First-principles data

Crystal & System & Functional & Remark & Arrhenius activation energy of molecular desorption (250 °C) [eV] & Log10 of the rate constant of molecular desorption in s⁻¹ (150 °C) & Log10 of the rate constant of molecular desorption in s⁻¹ (250 °C) & Log10 of the rate constant of molecular desorption in s⁻¹ (350 °C) \\
\hline
amorphous SiO2 with 4.1 OH per nm² & (2,4-dimethylpentadienyl)(ethylcyclopentadienyl)ruthenium adsorbed on a full inhibitor layer of bis(dimethylamino)dimethylsilane (bound by SiMe2(NMe2)2 + H* → SiC4H12N* + C2H7N; 2.1 per nm²), 1.45 nm² cell & transition-state theory on ωB97M-V//r2SCAN+rVV10 & not checked against measurements; one patch of a glass that a learned potential made; the slab has a lower form; with estimated vibrations & 0.81 & 9.2 & 11.1 & 12.3 \\